Simulation summary

With r²SCAN, we obtain for Cd3Mg2ZnSe5Te (space group Cm) an energy of mixing from Cd3Zn3Se5Te and Cd3Mg3Se5Te in the Cm structure of 10.19 meV/atom.
Calculations on Cd3MgZn2Se5Te (space group Cm) with MS0 (remark: doubtful: it includes the strain energy of another functional's geometry) yield an energy of mixing from Cd3Zn3Se5Te and Cd3Mg3Se5Te in the Cm structure of -9.738 meV/atom.